We ran PBEsol on tetragonal ZnNi3Y2Ge4 [P-4m2] and found that its density of states within about 0.2 eV of the Fermi energy is 0.367 states/eV per atom. We ran evGW0@r²SCAN on cubic Na2CsP [Fm-3m] and found that its theoretical lowest direct bandgap is 2.252 eV. We ran r2SCAN on rhombohedral Mg5Hg2S4Se3 [R3m] and found that its theoretical lowest direct bandgap is 0.660 eV. When tetragonal PdPtCoSi3 [P4mm] is calculated with LDA, the density of states within about 0.2 eV of the Fermi energy is 0.504 states/eV per atom. When monoclinic AlSc3In2N6 [Pm] is calculated with PBEsol, the average electron effective mass is 0.49 m0. We ran PBEsol on tetragonal AlNaSe2 [I-42d] and found that its average electron effective mass is 0.22 m0. When trigonal Mo3WS4Se2Te2 [P3m1] (P3m1 site ordering, fraction of unlike pairs = 8%) is calculated with PET-OMat-S+D3(BJ) (machine-learned potential), the formation energy per atom is -0.7 eV atom⁻¹. We ran MACE-MPA-0 (machine-learned potential) on InAl3PSb3 [Pmm2] and found that its formation energy per atom is -0.2 eV atom⁻¹. When monoclinic ZnCs2I4 [P21/m] is calculated with r2SCAN, the mean atomic volume is 48 A^3/atom. We ran PBEsol+D3(BJ) on cubic Y6Mg2N [Fm-3m] ((001)-plane biaxial strain: -0.8%) and found that its theoretical E_gap is 0.0 eV. When Hf6AlGaN [P3m1] is calculated with PET-OMat-S (machine-learned potential), the elastic stiffness coefficient c44 is 59.39 GPa, the Poisson's ratio νH in the Hill approximation is 0.285, the longitudinal sound velocity vl (polycrystalline) is 4.227 km s⁻¹, the aggregate shear-wave velocity VS is 2.319 km s⁻¹ and the θD from the mean sound velocity is 291.7 K. When tetragonal Au2PtLu3 [P4/mmm] is calculated with HSE06, the mean atomic volume is 21 A^3/atom. When orthorhombic AgCo7 [Fmm2] ((001)-plane biaxial strain: +2%) is calculated with PBEsol, the cell parameter a is 5.115 angstrom, the unit-cell edge length b is 8.282 angstrom, the cell length c is 8.605 angstrom, the density ρ is 9.483 g/cm³, the average nearest-neighbor distance ⟨dNN⟩ is 2.453 angstrom and the shortest Ag nearest-neighbour distance is 2.489 angstrom. We ran PBEsol on In3GaTe3Se [Cm] (-1.5% uniaxial strain along [010]) and found that its density of states within about 0.2 eV of the Fermi energy is 0.422 states/eV per atom, its ΔE vs. the undeformed cell is 0.853 meV atom⁻¹ and its longitudinal stress in uniaxial tension (+) or compression (−) is -0.661 GPa. We ran r2SCAN on trigonal In2LiF6 [P321] and found that its formation energy per atom is -2.7 eV atom⁻¹. When rhombohedral PtN2O2 [R-3m] (+1.2% [1-100] uniaxial strain) is calculated with HSE06+D3(BJ), the strong-absorption onset (α = 10 μm⁻¹) is 3.854 eV, the reflectance (589 nm) is 14.68 %, the refractive index at 589 nm is 2.242, the extinction coefficient at 589 nm is 0.000, the refractive index at 193 nm is 1.644 and the extinction coefficient at 193 nm is 1.504. We ran PBEsol on monoclinic Tl2Ba3P4 [C2/c] and found that its formation energy per atom is -0.6 eV atom⁻¹. We ran PET-OMAD-S (machine-learned potential) on trigonal MgTlSbBr6 [P312] and found that its Hill shear modulus is 5.81 GPa, its E_VRH is 15.60 GPa, its elastic stiffness coefficient c11 is 31.19 GPa, its elastic stiffness coefficient c12 is 19.11 GPa, its elastic stiffness coefficient c13 is 12.46 GPa and its elastic stiffness coefficient c33 is 15.27 GPa. When rhombohedral TiSrH4 [R-3m] (P = 4 GPa) is calculated with vdW-DF3-opt2, the density of states within about 0.2 eV of the Fermi energy is 0.344 states/eV per atom. When monoclinic ScYN2 [C2/m] (uniaxial ε_[010] = -4.5%, ε⊥ = 0) is calculated with PBEsol, the theoretical E_gap is 0.0 eV. We ran SevenNet-l3i5 (machine-learned potential) on monoclinic PdNbTaTe6 [Cm] (remark: doubtful: it includes the strain energy of another functional's geometry) and found that its formation energy per atom is -0.4 eV atom⁻¹. We ran SevenNet-0+D3(BJ) (machine-learned potential) on rhombohedral MnCdTe2 [R3m] (remark: not the ground state) and found that its softest optical mode frequency at q = 0 (negative if unstable) is 26.17 cm^-1. When rhombohedral Zr6O3N [R32] (R32 site ordering, fraction of unlike pairs = 0%) is calculated with PBEsol, the formation energy per atom is -2.1 eV atom⁻¹. When triclinic NbTaY2O8 [P-1] is calculated with r2SCAN, the formation energy per atom is -3.6 eV atom⁻¹.